Computed values

Formula	System	Theory	Remark	Result
gaseous La(SiMe3)Cl	name: chloro(trimethylsilyl)lanthanum	ωB97M-V//ωB97X-D3(BJ)	not checked against measurements	adiabatic EA 1.18 eV
gaseous Pt(C2Me2)(CO)2	name: (2-butyne)dicarbonylplatinum	PBE0-D3(BJ)//ωB97X-D3(BJ)	not checked against measurements; more diffuse functions might bind the anion more; the ion is at best metastable	adiabatic EA 0.17 eV; vertical electron detachment energy of the anion 0.23 eV
gaseous AsMe2(OtBu)	name: (tert-butoxy)dimethylarsine	ωB97M-V//ωB97X-D3(BJ)	not checked against measurements; the ion is at best metastable	adiabatic EA -0.62 eV; vertical electron detachment energy of the anion 1.20 eV
gaseous MgH(NiPr2)	name: (diisopropylamido)hydridomagnesium	B2GP-PLYP-D3(BJ)//ωB97X-D3(BJ)	not checked against measurements; the ion is at best metastable	adiabatic EA 0.00 eV; vertical electron detachment energy of the anion 0.80 eV